crystal & symmetry & case & theory & remark & substitution energy [eV] \\
\hline
WTaS$_{3}$Se & P3m1, No. 156 & Se-site Bi (next to 3 W), 1 in 6 & rev-vdW-DF2 & - & 2.29 \\
ZrHf$_{2}$S$_{3}$Se$_{3}$ & P3m1, No. 156 & S-site Cl (site 3 of 3), 1 in 12 & LDA & doubtful: it includes the strain energy of another functional's geometry & -0.26 \\
Ga4Te3Se & P-3m1 & Sb substituting for Te (site 3 of 3), 1 in 18 & MACE-MPA-0+D3(BJ) (machine-learned potential) & - & 0.85 \\
SiGe & Cm & Ga substituting for Si (site 2 of 4), 1 in 16 & PET-OMat-S (machine-learned potential) & - & 0.13 \\
InGa2Al2As5 & Cm & Sn substituting for As (next to 3 Ga and 1 In), 1 in 15 & GGA-PBEsol & - & 1.26 \\
NbTaTiC$_{3}$ & P3m1, No. 156 & Ta-site vanadium, 1 in 4 & LDA & - & 0.66 \\
ordered Ga$_{0.5}$Al$_{1.5}$O$_{3}$ & R3, No. 146 & Ga-site Si, 1 in 4 & PW91 & doubtful: it includes the strain energy of another functional's geometry & 1.49 \\
titanium monoaluminide (TiAl) & P$\bar{3}$m1, No. 164 & Ti-site Nb, 1 in 18 & r²SCAN & doubtful: it includes the strain energy of another functional's geometry & 0.36 \\
InAuLa & P$\bar{6}$2m, No. 189 & Au-site Ag (next to 6 In and 3 La), 1 in 9 & SevenNet-0 (machine-learned potential) & doubtful: it relaxed to a cell whose proportions differ from the given one's by over 8% & 0.81 \\
ZrTi$_{2}$CN$_{2}$ & I4mm, No. 107 & N-site B (next to 2 Ti and 4 Zr), 1 in 10 & PET-OMat-S (machine-learned potential) & - & 3.13 \\
AlBSb$_{2}$ & R3m, No. 160 & Al-site Pb, 1 in 7 & PET-OMat-S (machine-learned potential) & - & 1.36 \\
ZnCd$_{2}$Te$_{3}$ & P3m1, No. 156 & Zn-site Li, 1 in 4 & SevenNet-l3i5+D3(BJ) (machine-learned potential) & - & -0.74 \\
Ti$_{2}$CN & R$\bar{3}$m, No. 166 & N-site O, 1 in 7 & r²SCAN & - & -1.95 \\
Fe7Co & Im-3m & Mn substituting for Co, 1 in 4 & GGA-PBE & - & 0.60 \\
demicheleite-(I) (bismuth thioiodide) & - & I-site Se, 1 in 8 & LDA & doubtful: it includes the strain energy of another functional's geometry & 2.04 \\
HfTi3O8 & P2 & Nb substituting for Ti (site 2 of 3), 1 in 6 & r²SCAN & doubtful & 1.68 \\